Crystal & Functional & log10 of the gate leakage J_leak in A cm⁻² \\
\hline
threefold-coordinated F in 4 nm HfO₂ on 1.205 nm SiO₂ with a +0.4 V dipole & HSE06 trap levels in a multiphonon trap-assisted tunnelling and Tsu-Esaki device model & -5.24 \\